Simulation summary

According to LDA, ZrCoBi (F-43m) (+0.75% uniaxial strain along [110]) has a strain energy of 0.603 meV per atom and a uniaxial stress σ (positive in tension) of 1.338 GPa.

At the HSE level, In3AlSb2As2 (C2) (+0.8% biaxial strain in the (100) plane) shows a computed bandgap of 0.5 eV.

According to revPBE, a sheet of BiGaS3 has an E_vac − E_VBM of 6.0 eV.

At the GGA-PBEsol level, BiScO3 (Pnma, #62) (uniaxial [100] strain of +3%, laterally clamped) shows a computed Eg (direct) of 2.780 eV.

At the MACE-MPA-0 (machine-learned potential) level, Cs2Ge2Cl3I3 (P-4m2, #115) shows a V/N of 38 A^3/atom.

According to rev-vdW-DF2, SnZrWTe6 (P3m1) has a density of states N(E) averaged over approximately EF ± 0.2 eV of 0.544 states/eV per atom.

At the GGA-PBEsol level, Cd2STe (R3m, #160) shows a C44 of 12.51 GPa, a Poisson's ratio (Hill) of 0.360, a longitudinal acoustic velocity (polycrystalline average) of 3.553 km/s, a vt (polycrystal) of 1.661 km/s and an elastic Debye temperature θD of 180.7 K.

At the GGA-PBE level, ScCr2Si3 (I4/mmm, #139) shows a lattice parameter a of 3.686 Å and a lattice constant c of 26.68 Å.

According to PET-MAD-S 1.6 (machine-learned potential), Sc5GaN6 (C2/m) has a V/N of 11 A^3/atom.

According to GGA-PBEsol, a sheet of WPBr (remark: doubtful) has an E_vac − E_CBM of 5.7 eV.

At the GFN1-xTB (tight binding) level, B7N4P3 (R3m, #160) (-0.75% (0001) biaxial strain) shows a strain energy of 1.640 meV per atom and a mean in-plane stress (negative in compression) of -4.211 GPa.

At the HSE level, thortveitite-type Mn2P2O7 (C2/m) (+1% biaxial strain in the (100) plane) shows a computed bandgap of 4.6 eV.